First-principles data

Q: What does PBEsol on HSE06 geometries give for a defect pair of a N substitutional on O and an O monovacancy in argutite (GeO₂) (charge 0, spin 1/2, about C2v symmetry, nucleus: Ge with 6 O at 1.87 to 1.92 Å, 5.33 Å from the atom with the most spin, mean of 4 alike) (remark: this charge is never the stable one; the isotropic part lacks core polarization)?
A: The isotropic ⁷³Ge hyperfine coupling a is -16.4 MHz and the axial ⁷³Ge hyperfine coupling b (A∥ = a + 2b) is -0.08 MHz.

Task: estimate the r2SCAN on HSE06 geometries result for a substitutional Co dopant in diamond-cubic Ge (at the measured lattice, charge 0, spin 1/2, about C3v symmetry, nucleus: Ge with 4 Ge at 2.45 to 2.47 Å, 3.97 Å from the atom with the most spin, mean of 6 alike) (remark: may be spin-contaminated; the isotropic part lacks core polarization).
Answer: isotropic ⁷³Ge hyperfine coupling a -1.72 MHz and axial ⁷³Ge hyperfine coupling b (A∥ = a + 2b) 0.92 MHz